{"compound": "In3Ga3As4Sb2", "space_group": "P3m1", "method": "r2SCAN+D3(BJ)-ATM+SOC", "ΔH_f [eV/atom]": -0.29}
{"compound": "LaRhAl₄Si₂", "space_group": "P4/mmm", "system": "keeping the SrRhAl₄Si₂ lattice", "method": "hybrid DFT (HSE06)", "calculated energy gap [eV]": 0.00}